Crystal	Symmetry	Method	Remark	Result
Ce$_2$H$_4$Se	No. 166	r2SCAN	-	rate of change of the band gap with pressure -29.2 meV/GPa; theoretical band gap volume deformation potential 2.09 eV; theoretical direct-gap volume deformation potential a$_V$ 2.75 eV; logarithmic volume derivative of the magnetic moment 0.08; B 71.8 GPa
calcium bismuth phosphide Ca$_5$BiP$_2$	No. 140	r²SCAN+rVV10	-	average volume per atom 27.1 A^3/atom
Co-Ni-Pt compound Co$_5$Ni$_2$Pt	No. 59	r²SCAN with spin–orbit coupling	-	Ni orbital magnetic moment (spin quantization axis along c) 0.025 μ_B; Pt orbital magnetic moment (spin quantization axis along c) 0.106 μ_B; m$_{orb}$(Pt) for M ∥ a 0.108 μ_B
MoCs$_2$I$_2$Cl$_4$	No. 139	r²SCAN+U+rVV10	-	AFM ordering temperature (T$_N$) 13 K; mean-field critical temperature 17 K; width of the magnon spectrum 4.6 meV; maximum magnon velocity v$_{max}$ 3.3 km/s; spin-wave velocity along the slowest direction 2.7 km/s
Ca-La-Ir compound Ca$_2$LaIr	No. 62	r2SCAN	-	absolute value of eQV_zz/h at the lanthanum nucleus 18.9 MHz; highest NQR transition frequency for La 4.06 MHz; principal EFG component V$_{zz}$ at the Ir site -22.6 ×10²¹ V/m²; EFG asymmetry parameter η at the Ir site 0.73; absolute value of eQV_zz/h at the iridium nucleus 447 MHz; highest NQR transition frequency for Ir 242 MHz
barium nickel iridium oxide BaNiIrO$_6$	No. 149	r²SCAN+U	-	principal EFG component V$_{zz}$ at the Ir site 10.4 ×10²¹ V/m²; EFG asymmetry parameter η at the Ir site 0.07; absolute value of eQV_zz/h at the iridium nucleus 205 MHz; highest NQR transition frequency for Ir 102 MHz
lanthanum gold antimonide LaAuSb$_2$	No. 129	revPBE	-	C$_{33}$ 75.4 GPa; C$_{44}$ 27.0 GPa; C$_{66}$ 39.7 GPa
niobium arsenide (001) [I4$_1$md]/aluminum carbide (0001) [R$\bar{3}$m] interface	-	r²SCAN+rVV10 with HSE06 band edges	this method failed a lab check: a barrier's change between two metals on one substrate	electron injection barrier 1.59 eV; hole injection barrier 0.55 eV